Calculated properties

At the PBEsol level, the titanium molybdenum germanide TiMo$_{2}$Ge$_{2}$ in P4/mbm, no. 127 shows an energy of formation of -0.27 eV/atom.